Calculated properties

The reaction O-AlCl2* + H2 → O-AlHCl* + HCl (co-reactant's ligand exchange; following O-H* + AlCl3 → O-AlCl2* + HCl; the grafted Al is bonded to one O and one OH of the surface) on hydroxylated α-cristobalite SiO2(101) (single silanols, 4.9 OH/nm²) (1.63 nm² cell) was studied in HSE06-D3(BJ)//r2SCAN+rVV10 (remark: not checked against measurements), where its binding energy of the reactant to the surface (negative if bound) equals -0.12 eV, its E_rxn (non-interacting reactants to non-interacting products) equals 1.56 eV, its energy of the adsorbed products relative to the separated reactants, prior to desorption equals 1.18 eV and its E_des of the gas-phase product equals 0.39 eV.
Within RPBE//r2SCAN+rVV10, the etch step (*Si)2SiBr2 + HF(g) → (*Si)SiBr2F + *SiH (HF breaking the Si-Si back bond; once the site has reacted with 1 Br2) on Si(100)-2×1 with the dangling bond of every dimer atom saturated by one Br (1.18 nm² cell) (remark: not checked against measurements; includes the strain of a crowded layer; one ligand starts as a bridge to another atom) is found to have an adsorption energy ΔE_ads of the unreacted species (more negative = more strongly bound) of -0.01 eV, a ΔE (separated reactants → product) of -0.13 eV and a ΔEr for the best of the sites examined (separated reactants to product) of -0.97 eV.
The reaction O-H* + SiMe4 → O-SiMe3* + CH4 (first ligand exchange) on hydroxylated α-Al2O3 (0001) with a bridging OH density of 15.3 nm⁻² (1.37 nm² cell) was studied in r2SCAN+rVV10 (remark: not checked against measurements), where its binding energy of the reactant to the surface (negative if bound) equals -0.44 eV, its E_rxn (non-interacting reactants to non-interacting products) equals 0.43 eV, its E(separated products) − E(separated reactants) at the best site found equals -1.20 eV, its energy of the adsorbed products relative to the separated reactants, prior to desorption equals 0.20 eV and its E_des of the gas-phase product equals 0.24 eV.
Within ωB97M-V//r2SCAN+rVV10 with a CCSD(T) cluster correction, the reaction SiHCl3(g) + H* → SiHCl2* + HCl(g) (exchange with a surface group; the two bonds swap partners) at a surface Ge atom on (2×1) phase of H-covered Ge(001) (2.56 nm² cell) (remark: not checked against measurements) is found to have an E_ads of the unreacted molecule (negative = bound) of -0.41 eV, a reaction energy with both reactants and products at infinite separation of 0.34 eV, a ΔE_rxn from the separated reactants to the adsorbed products, prior to desorption of 0.12 eV and a desorption energy of the gas-phase product of 0.21 eV.